DFT results

Nb3AsS6 (P6322, no. 182) was studied in r2SCAN meta-GGA, where its average volume per atom equals 19 Å^3/atom. Within r2SCAN meta-GGA, the (001) surface of V2W13MoSnAs (I4mm) is found to have a surface energy σ of 0.4 J m-2. LaAcN2 (Pna21, no. 33) was studied in HSE06 hybrid DFT, where its computed band gap equals 1.4 eV. Ca8(OH)14Te·H2O (P1, no. 1) was studied in r2SCAN+rVV10, where its net magnetic moment μ equals 0.0 μ_B/atom. Cs7GeAs7S15 (P1) was studied in r2SCAN+rVV10, where its average volume per atom equals 32 Å^3/atom. Within r2SCAN meta-GGA, LiSc7Zn8 (Pm-3m, no. 221) is found to have an incompressibility of 75 GPa. YNb3O6 (P6322, no. 182) was studied in r2SCAN meta-GGA, where its modulus of elasticity in shear equals 104 GPa and its modulus of elasticity equals 261 GPa. Within r2SCAN meta-GGA, the (0001) face of Rb3Nd3SeS5 (P63, no. 173) (alternative slab cut) (remark: may be polar) is found to have a surface energy σ of 1.0 J m-2. Within r2SCAN+rVV10, K2Ag (P63/mmc, no. 194) is found to have an average volume per atom of 51 Å^3/atom. MoCd7As15Se (P1, no. 1) was studied in r2SCAN+rVV10, where its net magnetic moment μ equals 0.0 μ_B/atom. Within r2SCAN meta-GGA, MnTi3N4 (Pm-3m, no. 221) is found to have a modulus of elasticity in shear of 181 GPa and a modulus of elasticity of 442 GPa. Within r2SCAN meta-GGA, Ni2CuSi (Fm-3m, no. 225) is found to have a modulus of elasticity in shear of 38 GPa and a modulus of elasticity of 108 GPa.